Simulation summary

cotunnite-type MnF2 (Pnma), (001) surface, 3.4 Å film
functional: HSEsol
remark: not the ground state
calculated bandgap: 4.7 eV
observed: bulk MnF2 (rutile, P42/mnm): band gap 9.0 eV